Crystal	Symmetry	Case	Theory	Remark	E_vac − E_F [eV]
TiCuGe	Pnma, #62	(0 1 0) face, 5.7 Å film	r²SCAN	-	4.45
GaRuMg	I4mm, #107	(1 1 0) face, 11.2 Å film	MS1	-	4.20
CuY₂Te	Cmcm, #63	(1 1 0) face, 7.9 Å film	WC	-	2.55
TaNbC2	I41/amd	(001) surface, 6.7 Å film	vdW-DF	-	3.39
ScNiCu	Cmcm	(100) surface, 7.9 Å film	HSE06	-	3.89
CaAuInGa	Cmc21	(110) surface, 4.2 Å film	LDA	-	2.78
Bi₄Y₅Se	I4/m, #87	(1 0 0) face, 4.8 Å film	r²SCAN	-	3.61
Pb₃Ba	R-3m, #166	(0001) face, 14.3 Å film	optB88-vdW	-	3.33
AgPd₈Te₂	C2/m, #12	(1 1 0) face, 7.8 Å film	HSE06	-	4.64
SnAuLa	P6₃mc, #186	(11-20) face, 9.5 Å film	PBEsol	-	3.54
Au8Sn	I4/mmm	(001) surface, 8.2 Å film	LDA	-	5.01
AlRh₂Ta	I4/mmm, #139	(1 0 0) face, 10.1 Å film	r²SCAN	-	4.67
Pd₈Mg	I4/mmm, #139	(1 0 0) face, 8.2 Å film	r²SCAN	-	4.59
CuCo₂Sc₄	R-3m, #166	(0001) face, 21.1 Å film	optB86b-vdW	-	2.96
Sc2Au4ZnGa	R-3m	(11-20) surface, 4.6 Å film	HISS	-	4.16
double perovskite ReCaBa₂O₆	I4/m, #87	(1 0 0) face, 11.8 Å film	r2SCAN+SOC	-	2.67
PtBaGe₃	I4mm, #107	(1 0 0) face, 9.1 Å film	HSE06	-	3.81
Ga₂Au₃Y	C2/m, #12	(1 1 0) face, 8.5 Å film	r²SCAN	-	3.95
Al₂Ni₂PtRu	P4mm, #99	(1 1 0) face, 7.9 Å film	HSE06	-	4.85
ZnRhSb	F-43m, #216	(1 1 0) face, 4.3 Å film	r²SCAN	-	4.43
Ti₅Sb₃	-	(101)-oriented film, about 7 Å thick, with Hf for the outermost Ti	r²SCAN	-	3.80
SbSe₂	R-3m, #166	nanosheet, 2 layers	rVV10	doubtful: the result may have an error that comes from the set-up or the analysis	5.64
Zn₄Ag	C2/m, #12	(0 0 1) face, 16.5 Å film	r²SCAN	-	4.19
Ni₃Ti	I4/mmm, #139	(1 0 0) face, 3.5 Å film	r²SCAN	-	4.24